1. KLiYF₅ in P2₁/c: r2SCAN with HSE06 band edges (remark: only lower bounds) p type limit above valence band 0.72 eV, n type limit below conduction band 1.04 eV
2. MoO₃-II(001) surface in P2₁/m, top layer O, then Mo, from the bulk band edges: HSE06 ionization energy 9.61 eV; vs experiment: MoO3 (Pnma): ionisation energy = 9.5 eV
3. ThCr2Si2-type SrCo₂Si₂, isolated Mn solute atom: r²SCAN (remark: it replaces Co) heat of solution at saturation 1.09 eV, change of volume 4.4 Å³ per solute atom, solute moment 2.9 μB
4. defect chalcopyrite HgAl₂Te₄(100) surface, top layer Te, then a half layer of Te and HgAl₂, from the bulk band edges: HSE06 ionization energy 6.22 eV
5. orthorhombic In₂W₃O₁₂(100) surface, top layer O, then O and WO, from the bulk band edges: r²SCAN electron affinity 3.74 eV
6. khatyrkite (CuAl₂), isolated Sb solute atom: r²SCAN (remark: it replaces Al; with a chemical potential of 0.0 eV for the replaced atom) heat of solution from its element 0.92 eV
7. rutile SnO₂, antimony atom occupying a tin lattice site (Sb_Sn): r2SCAN with HSE06 band edges (remark: further charges may be stable; Its formation energy is below zero at every Fermi level, so either the crystal takes up this defect in bulk, or a competing phase that would limit it isn't listed) transition level above valence band (+1/0) 2.82 eV, transition level below conduction band (+1/0) 0.03 eV; vs experiment: SnO2 (P42/mnm): defect level below the conduction band = 35 meV (for Sb, donor); SnO2 (rutile, P42/mnm): defect level below the conduction band = 0.0275 eV (for Sb, donor, donor density 9.4e16 cm-3)
8. NbV₂S(010) surface in Cmcm, top layer S, then 2 V: r²SCAN surface energy 1.99 J/m2
9. ferroelectric orthorhombic HfO₂, silicon atom occupying a hafnium lattice site neighboring a scandium atom occupying a hafnium lattice site (Si_Hf–Sc_Hf): HSE06 (remark: the host may rearrange around Sc_Hf–Si_Hf(+1); the host may rearrange around Sc_Hf–Si_Hf(+2)) transition level above valence band (+2/+1) 0.49 eV, transition level below conduction band (+2/+1) 5.59 eV
10. ZrVO₄(001) surface in I4₁/a, top layer 2 O, then ZrV: r2SCAN+U calculated gap at face 0.64 eV
11. TbZnSn(101̄0) surface in P6₃/mmc, top layer 0.5 Tb (out of 2 Tb), then Zn (out of ZnSn), Sn (out of ZnSn), 1.5 Tb (out of 2 Tb) and ZnSn: r²SCAN tensile surface stress averaged over directions 0.9 N/m
12. anatase TiO₂ in I4₁/amd, titanium vacancy neighboring a fluorine atom occupying an oxygen lattice site (V_Ti–F_O): r²SCAN lowest energy found relative to the nearest pair (charge -3, 3.87 Å apart) 0.49 eV, lowest energy found relative to the nearest pair (charge -3, 4.24 Å apart) 0.59 eV, lowest energy found relative to the nearest pair (charge -3, 4.27 Å apart) 0.29 eV